Computed values

Crystal, Space group, System, Method, Remark, Result
Cu3Au-type PtCu₃, -, "Ta_Cu defect, 1/24 substitution", PBEsol, -, electronic DOS in a window of about ±0.4 eV centered on the Fermi energy 0.333 states/eV per atom
Ag2GeTe3, Cm, "neutral Ag interstitial, 30-atom cell", PBEsol, -, maximum host-atom displacement Δr_max 1.960 Å
LaTi₂Ga₄(101) surface, I4/mmm, t_film = 12.7 Å, r²SCAN+SOC, doubtful: it includes the strain energy of another functional's geometry, γ_surf 1.30 J m-2
Pt₂AuCu(101̄0) surface, R3̄m, t_film = 8.0 Å, r2SCAN, -, γ_surf 1.72 J m-2
TaNbMnRu₃, I4/mmm, -, PBEsol, -, mass per unit volume 11.83 g/cm³; mean distance to the closest neighbouring atom 2.659 Å; a 4.431 Å; c-axis lattice parameter 18.08 Å; average nearest-neighbor distance around Ta (CN = 14) 2.872 Å; average nearest-neighbor distance around Nb (CN = 14) 2.872 Å
Si₂GeSn, I2₁2₁2₁, "neutral Ge_Si defect (next to 2 Ge and 2 Si), periodic cell with 32 atoms", r²SCAN-L, -, theoretical maximum gap around the Fermi energy 0.368 eV; theoretical energy separation between the highest filled and lowest empty states 0.368 eV
Zr3Au2Zn4, C2/m, "(001) surface, 7.0 Å film", r²SCAN+SOC, -, workfunction 4.12 eV
KZrF₅(001) surface, Immm, t_film = 13.7 Å, HSE06, -, VBM depth below vacuum 10.91 eV
MgCu₄Zn₃, P4/mmm, "Ga_Zn defect (site 3 of 3), 1/12 substitution", HSE06, -, substitution energy -0.11 eV
Ga₂Al₂PAs₃, Fmm2, -, HSE06, -, theoretical maximum gap around the Fermi energy 1.999 eV; theoretical energy separation between the highest filled and lowest empty states 1.999 eV
Zr₄Bi₂Sb, I4̄2d, "Sn_Sb defect, 1/4 substitution", PBEsol, -, electronic DOS in a window of about ±0.4 eV centered on the Fermi energy 0.738 states/eV per atom
MgYSn2, I4/mmm, -, r²SCAN+rVV10, -, electronic DOS in a window of about ±0.4 eV centered on the Fermi energy 0.446 states/eV per atom
MgYAl, P6₃/mmc, -, PBEsol, -, mean atomic volume 22.3 A^3/atom
TaWMo5, I4mm, "neutral Mo vacancy (site 5 of 5), 35-atom cell, from the pure elements", SG4, doubtful: it includes the strain energy of another functional's geometry, formation energy 3.92 eV
TaSe3, P21/m, "sheet, 2 layers", r²SCAN+D3(BJ), -, mean distance to the closest neighbouring atom 2.626 Å; thickness d from the bottommost to the topmost atom 15.12 Å; avg. interlayer spacing 8.185 Å
KNaLaNbO₅(100) surface, P4/nmm, t_film = 11.5 Å, r2SCAN, -, VBM depth below vacuum 4.53 eV
Ca₃Ag₂F₈(100) surface, P2/m, t_film = 13.3 Å, r2SCAN, -, theoretical smallest valence-to-conduction band gap at the same k-point 2.505 eV
MoNiCu2, P4mm, -, PBEsol, -, elastic tensor component C13 167.0 GPa; elastic tensor component C33 264.2 GPa; elastic tensor component C44 130.9 GPa; polycrystalline Poisson's ratio ν (Hill average) 0.316; longitudinal sound velocity vl (polycrystalline) 5.784 km/s; polycrystalline transverse sound velocity 2.998 km/s
Ag₃CuIn₃(0001) surface, P6₃/mmc, t_film = 11.2 Å, rev-vdW-DF2, -, workfunction 4.43 eV
Hf₃Zr₂CN₄, R3m, "neutral V_Zr defect (site 1 of 2), periodic cell with 30 atoms", HSE06, -, electronic DOS in a window of about ±0.4 eV centered on the Fermi energy 0.201 states/eV per atom
LiCaUF₈, I4̄, -, r²SCANh, doubtful, theoretical maximum gap around the Fermi energy 2.498 eV
BaLaSb, I4/mmm, -, PBEsol, -, electronic DOS in a window of about ±0.4 eV centered on the Fermi energy 1.130 states/eV per atom
La₂Al₂Ge, Cmcm, "neutral Geᵢ defect, periodic cell with 30 atoms", r2SCAN, -, electronic DOS in a window of about ±0.4 eV centered on the Fermi energy 0.547 states/eV per atom
Ti₄CuNi₇Al₄, P4̄3m, -, r2SCAN, -, electronic DOS in a window of about ±0.4 eV centered on the Fermi energy 0.683 states/eV per atom